First-principles data

InGaP2 (space group P3m1), neutral vacancy on the In sublattice, 36-atom cell, μ_i = μ_i(pure element); PET-OMat-S (machine-learned potential); formation enthalpy: 3.65 eV
In3Al2P3As2 (space group Cm), neutral As vacancy (next to 4 Al), 30-atom cell, from the pure elements; PBE; formation enthalpy: 4.07 eV
FeCoPd (space group I4mm), neutral Fe on the Pd site, 27-atom cell, μ_i = μ_i(pure element); PBE; formation enthalpy: 0.23 eV
silicon, neutral single vacancy, 54-atom cell, μ_i = μ_i(pure element); spline MEAM (force field); formation enthalpy: 3.83 eV; vs experiment: Si (Fd-3m): vacancy formation energy 3.6 eV (error 0.5 eV)